Calculated properties

Ti(CH3)Cp2 adsorbed on Si-terminated TiSi(210) (axes b < c < a) / rev-vdW-DF2 / total net Bader charge summed over the adsorbate atoms 0.10 e / adsorbate-induced work function change, one adsorbate per 1.95 nm² -0.78 eV / ω_max of the adsorbate (harmonic) 3158 cm^-1
H/CoSi₂(111) (adatom, Si-terminated surface, preadsorbed Cl at 9.0 nm⁻²), supercell area of 1.12 nm² / rev-vdW-DF2 (remark: the surface itself rearranges; may include a further rebuilding of the surface) / total net Bader charge summed over the adsorbate atoms -0.36 e / Δφ on adsorption -0.07 eV / ω_max of the adsorbate (harmonic) 1825 cm^-1
CH₃CH(CH₃)NCCH₃(ads) on the mixed Ni–Si termination of NiSi(010) (unit cell edges b < a < c) / rev-vdW-DF2 / total net Bader charge summed over the adsorbate atoms -0.95 e / adsorbate-induced work function change, one adsorbate per 1.16 nm² -1.11 eV / ω_max of the adsorbate (harmonic) 3017 cm^-1
SiH₄ adsorbed on Ru(0001) with an F precoverage of 11.8 nm⁻², supercell area of 1.02 nm² / rev-vdW-DF2 / total net Bader charge summed over the adsorbate atoms 0.48 e / Δφ on adsorption -0.22 eV / ω_max of the adsorbate (harmonic) 2201 cm^-1
N(CH₃)₂-precovered Mo(110) (2.7 N(CH₃)₂ per nm²) with adsorbed BH₃, supercell area of 1.12 nm² / rev-vdW-DF2 / total net Bader charge summed over the adsorbate atoms -0.76 e / Δφ on adsorption -0.02 eV / ω_max of the adsorbate (harmonic) 2065 cm^-1
MoO₂Br₂ adsorbed on the I-precovered (5.6 nm⁻²), Si-terminated (112) surface of tetragonal MoSi₂, supercell area of 1.24 nm² / rev-vdW-DF2 (remark: the surface itself rearranges; the layer rearranges into a higher form than its reference, and a lower one may exist; the search may have missed a lower arrangement of the layer) / total net Bader charge summed over the adsorbate atoms -2.42 e / Δφ on adsorption -0.09 eV / ω_max of the adsorbate (harmonic) 621 cm^-1
HCl adsorbed on Si-terminated TaSi2(10-12) precovered with 9.2 Cl per nm², 1.53 nm² cell / rev-vdW-DF2 (remark: the surface itself rearranges; the layer has a lower arrangement that the search missed; may include a further rebuilding of the surface; the layer is metastable) / total net Bader charge summed over the adsorbate atoms -0.01 e / Δφ on adsorption 0.16 eV / ω_max of the adsorbate (harmonic) 2723 cm^-1
CH3CH(CH3)OH adsorbed on Rh(111) precovered with 9.9 F per nm², 1.01 nm² cell / rev-vdW-DF2 / total net Bader charge summed over the adsorbate atoms 0.35 e / Δφ on adsorption -1.30 eV / ω_max of the adsorbate (harmonic) 3079 cm^-1